Task: estimate the PET-OMat-S (machine-learned potential) result for W$_3$NbMo$_2$Ru$_3$Ni$_3$ (space group P$\bar{1}$).
Answer: formation energy 0.0 eV per atom